- ScTaO3S (P-1): r²SCAN+rVV10 density 6.27 g/cm³, energy above competing phases 98 meV/atom, cohesive energy 6.97 eV/atom
- KBaNbMoO6 (Fddd), j: 0.2, double counting: following, bands: pbesol, kelvin: 600: PBEsol+DMFT at 600 K with J = 0.2 eV, paramagnetic paramagnet's gap by DMFT 0.0 eV, mass enhancement by DMFT 1.45, electronic heat capacity coefficient γ by DMFT, per formula unit 19.5 mJ/(mol K²), paramagnet's largest lasting local moment along one axis by DMFT 0.47 μB, largest instantaneous local moment along one axis by DMFT 1.63 μB
- RbNa2P (Fm-3m), (210) surface: r²SCAN surface energy 0.37 J/m²
- Sr2FeTaO6 (P21/c): r²SCAN+U largest atomic moment 4.03 μB, magnetisation 0.00 T, lead of parallel spins over the best other order -23 meV per magnetic atom
- AlNbO3 (P-6m2): r²SCAN calculated band gap 1.69 eV
- BiRuTcO6 (R3): r²SCAN energy of formation -1.23 eV per atom
- AlB3C3 (Pnma): derived from diffusion Monte Carlo on cohesion (with LDA's fixed nodes) and from the RPA on formation and cohesion (on r²SCAN's orbitals) shortfall of the RPA's cohesive energy 0.42 eV per atom
- CrP (Pnma), double counting: fixed, bands: pbesol, kelvin: 600: PBEsol+DMFT at 600 K with a fixed double counting magnetic ions' share of the states at the poorer edge of the gap by DMFT, taken as 0 if there is no gap or a wide band sets it 0.00 %